PBEsol predicts that the neutral H interstitial in MnRb4Br6 (R-3c) (44-atom cell, μi = μi(pure element)) has an E_form of 1.0 eV.
r2SCAN gives a neutral Li interstitial in La2GeS5 (Pbam) (32-atom cell, from the pure elements) (remark: doubtful: a reported test of magnetic order or of stability may not show what is said of it) an E_form of -1.8 eV.
PBEsol gives a neutral missing O atom (4-fold site) in Pb2K2Ge2O7 (P-3) (26-atom cell, μi = μi(pure element)) an E_form of 3.3 eV.
MACE-MPA-0+D3(BJ) (machine-learned potential) predicts that a neutral Sc interstitial in CuScBaTe3 (Cmcm) (36-atom cell, μi = μi(pure element)) has an E_form of 1.4 eV.
PBEsol predicts that a neutral Ti vacancy in Sr2TiCrO6 (Fm-3m) (40-atom cell, from the pure elements) has an E_form of 9.0 eV.
r2SCAN predicts that a neutral missing Sn atom (site 3 of 4) in Sn7Y3 (Cmmm) (yttrium-rich, 30 atoms/cell) has an E_form of -0.1 eV.
r2SCAN predicts that a neutral Sb vacancy in Ti7Nb3Ga3Sb3 (P-62m) (32-atom cell, from the pure elements) has an E_form of 3.6 eV.
BEEF-vdW predicts that a neutral He interstitial in RuTlTeO6 (P312) (27-atom cell, from the pure elements) (remark: doubtful: it includes the strain energy of another functional's geometry) has an E_form of 1.0 eV.
r2SCAN gives a neutral Pt-on-Ge antisite in PtZr6Ge2 (P31m) (27-atom cell, μi = μi(pure element)) an E_form of 0.5 eV.
LDA gives a neutral missing Al atom in AlZn (P4/nmm) (zinc-rich, 32 atoms/cell) (remark: doubtful: it includes the strain energy of another functional's geometry) an E_form of 0.7 eV.
WC predicts that a neutral Ta-on-Nb antisite (site 2 of 4) in Nb5Ta3P8 (Amm2) (32-atom cell, μi = μi(pure element)) (remark: doubtful: it includes the strain energy of another functional's geometry) has an E_form of 0.1 eV.
HSE06 gives a neutral La interstitial in Y4La (R-3m) (yttrium-rich, 35 atoms/cell) (remark: doubtful: it includes the strain energy of another functional's geometry) an E_form of 1.5 eV.
r2SCAN predicts that a neutral missing Ag atom in AgIrRu6 (P4/mmm) (32-atom cell, μi = μi(pure element)) has an E_form of 1.3 eV.
PBEsol gives a neutral Te vacancy (next to 3 Hf) in a sheet of Hf2PtSe4Te2 (27-atom cell, from the pure elements) (remark: doubtful) an E_form of 1.8 eV.
r2SCAN+D3(BJ) predicts that the neutral O interstitial in Hf5S2Se6Te2 (P3m1) (45-atom cell, μi = μi(pure element)) (remark: doubtful) has an E_form of -2.3 eV.
r2SCAN predicts that a neutral missing O atom (next to 1 Al and 2 V) in VAlO4 (P2/c) (24-atom cell, μi = μi(pure element)) has an E_form of 3.8 eV.
r2SCAN gives a neutral Ba vacancy in BaPtAl2 (R3m) (32-atom cell, from the pure elements) an E_form of 1.9 eV.
MACE-MPA-0 (machine-learned potential) predicts that a neutral missing P atom (next to 4 Al) in AlInPSb (R3m) (32-atom cell, μi = μi(pure element)) has an E_form of 3.0 eV.
SOGGA11 gives a neutral As-on-P antisite (site 2 of 3) in InGa6P3As4 (R3m) (42-atom cell, from the pure elements) (remark: doubtful: it includes the strain energy of another functional's geometry) an E_form of 0.3 eV.
vdW-DF-cx predicts that a neutral S vacancy (next to 6 Sn) in SnPbS2 (Pmmm) (24-atom cell, from the pure elements) (remark: doubtful: it includes the strain energy of another functional's geometry) has an E_form of 2.5 eV.
PET-MAD-S 1.6 (machine-learned potential) predicts that a neutral missing Zn atom in AlZnCa4 (P4/mmm) (24-atom cell, μi = μi(pure element)) has an E_form of 0.9 eV.
r2SCAN+D3(BJ) gives a neutral Y-on-Sb antisite in K2YSbS4 (P2/m) (32-atom cell, from the pure elements) an E_form of -5.7 eV.
AM05 gives a neutral Hf-on-Rh antisite in In3Rh2Hf3 (P31m) (48-atom cell, μi = μi(pure element)) (remark: doubtful: it includes the strain energy of another functional's geometry) an E_form of 3.2 eV.
r2SCAN gives a neutral missing Fe atom (14-fold site) in GaFe4Ti3 (P4/mmm) (32-atom cell, μi = μi(pure element)) (remark: doubtful: it includes the strain energy of another functional's geometry) an E_form of 2.0 eV.
r2SCAN predicts that a neutral Ga vacancy in Ti2Ru3Ga (P4/mmm) (24-atom cell, from the pure elements) has an E_form of 3.7 eV.
r2SCAN+rVV10 predicts that a neutral In-on-Zn antisite in InZnCa (P31m) (27-atom cell, μi = μi(pure element)) has an E_form of -0.5 eV.
PBEsol predicts that a neutral missing O atom (site 4 of 7) in Zn3CdMg3O7 (Cm) (28-atom cell, μi = μi(pure element)) has an E_form of 3.1 eV.
SevenNet-l3i5 (machine-learned potential) gives a neutral S interstitial in MgS (Pmmn) (sulfur-rich, 72 atoms/cell) an E_form of 0.7 eV.
r2SCAN+rVV10 gives a neutral missing Ga atom (next to 2 Ag, 8 Ga and 2 Sn) in SnGa6Ag (P4/mmm) (32-atom cell, μi = μi(pure element)) (remark: doubtful) an E_form of -0.1 eV.
r2SCAN gives a neutral missing As atom (site 3 of 5) in In6As5Sb (C2) (36-atom cell, μi = μi(pure element)) an E_form of 2.8 eV.
MACE-MPA-0 (machine-learned potential) gives a neutral missing Au atom (next to 1 Ag and 6 Ba) in AgAu2PdBa6 (R3) (30-atom cell, μi = μi(pure element)) an E_form of 1.4 eV.
r2SCAN gives a neutral Nb-on-Co antisite in AgCo4Nb (F-43m) (24-atom cell, μi = μi(pure element)) an E_form of 0.9 eV.